Ag2ZrF6 [P21/c] was studied in r²SCAN, where its 46 component of the elastic stiffness tensor in Voigt notation equals 0.6 GPa.
LaNiRhSb2 [P4/nmm] was studied in r²SCAN, where its 11 component of the elastic stiffness tensor in Voigt notation equals 161 GPa, its 12 component of the elastic stiffness tensor in Voigt notation equals 82.4 GPa, its 13 component of the elastic stiffness tensor in Voigt notation equals 87.7 GPa, its 33 component of the elastic stiffness tensor in Voigt notation equals 166 GPa, its 44 component of the elastic stiffness tensor in Voigt notation equals 53.3 GPa and its 66 component of the elastic stiffness tensor in Voigt notation equals 49.5 GPa.
Within r2SCAN+U, Zn2MnF6 [R3] is found to have a 11 component of the elastic stiffness tensor in Voigt notation of 92.0 GPa, a 12 component of the elastic stiffness tensor in Voigt notation of 46.7 GPa, a 13 component of the elastic stiffness tensor in Voigt notation of 40.9 GPa, a 33 component of the elastic stiffness tensor in Voigt notation of 86.8 GPa, a 44 component of the elastic stiffness tensor in Voigt notation of 28.7 GPa and a 14 component of the elastic stiffness tensor in Voigt notation of -4.7 GPa.
Within r²SCAN, MnP-type ZrTe is found to have a 11 component of the elastic stiffness tensor in Voigt notation of 134 GPa, a 12 component of the elastic stiffness tensor in Voigt notation of 74.4 GPa, a 13 component of the elastic stiffness tensor in Voigt notation of 79.1 GPa, a 22 component of the elastic stiffness tensor in Voigt notation of 128 GPa, a 23 component of the elastic stiffness tensor in Voigt notation of 52.9 GPa and a 33 component of the elastic stiffness tensor in Voigt notation of 151 GPa.